Simulation summary

monoclinic hafnia (P2$_1$/c), pair made of substitutional scandium on the hafnium site and copper in an interstitial position ($\mathrm{Sc_{Hf}}$–$\mathrm{Cu_{i}}$), charge +1, spin 1/2, about C1 symmetry, nucleus: O with 1 Cu at 1.90 Å, 2 Hf at 2.10 to 2.17 Å and 1 Sc at 2.22 Å, 1.9 Å from the atom with the most spin by HSE06 => isotropic hyperfine parameter a for ¹⁷O -33.5 MHz, A$_{dip}$(¹⁷O) (A∥ = A$_{iso}$ + 2A_dip) -16.4 MHz, ¹⁷O quadrupole coupling constant -3.40 MHz, asymmetry parameter of the electric-field-gradient (EFG) tensor 0.21, spin-up minus spin-down electron count in the atom's Voronoi cell 0.091 electrons, s-orbital spin population in the atom's PAW sphere 0.004 electrons
α-aluminum oxide, substitutional mercury on the aluminum site ($\mathrm{Hg_{Al}}$), charge +2, spin 1/2, about C1 symmetry, nucleus: O with 3 Al at 1.87 to 2.04 Å and 1 Hg at 2.18 Å, with the most spin by r²SCAN on HSE06 geometries (remark: in a test radical the isotropic part was over 25% off the all-electron value) => isotropic hyperfine parameter a for ¹⁷O -54.2 MHz, A$_{dip}$(¹⁷O) (A∥ = A$_{iso}$ + 2A_dip) -49.9 MHz
ordered Hf$_{0.5}$Zr$_{0.5}$O$_2$ (Pc), substitutional yttrium on the zirconium site ($\mathrm{Y_{Zr}}$), polar orthorhombic phase, Hf and Zr in alternate (001) planes, charge +1, spin 1, about C1 symmetry, nucleus: O with 2 Hf at 2.06 to 2.34 Å, 1 Zr at 2.18 Å and 1 O at 2.34 Å, 2.93 Å from the atom with the most spin by HSE06 (remark: a lower, rearranged state exists) => isotropic hyperfine parameter a for ¹⁷O -22.0 MHz, A$_{dip}$(¹⁷O) (A∥ = A$_{iso}$ + 2A_dip) -25.5 MHz, ¹⁷O quadrupole coupling constant -5.06 MHz, asymmetry parameter of the electric-field-gradient (EFG) tensor 0.36, spin-up minus spin-down electron count in the atom's Voronoi cell 0.330 electrons, s-orbital spin population in the atom's PAW sphere 0.008 electrons
monoclinic zirconium dioxide (P2$_1$/c), pair made of substitutional lanthanum on the zirconium site and an oxygen vacancy ($\mathrm{La_{Zr}}$–$\mathrm{V_{O}}$), charge +2, spin 1/2, on the O site with 3 Zr at a mean 2.09 Å, about C1 symmetry, nucleus: O with 2 Zr at 1.98 to 2.19 Å and 1 La at 2.40 Å, 2.43 Å from the atom with the most spin by r²SCAN on HSE06 geometries (remark: in a test radical the isotropic part was over 25% off the all-electron value) => isotropic hyperfine parameter a for ¹⁷O -41.4 MHz, A$_{dip}$(¹⁷O) (A∥ = A$_{iso}$ + 2A_dip) -34.6 MHz